## (11$\bar{2}$0)-oriented hexagonal BaPtZn surface (No. 187), t$_{film}$ = 13.2 Å
GGA-PBEsol results
remark: doubtful
density of states within about 0.2 eV of the Fermi energy: 0.374 states/eV per atom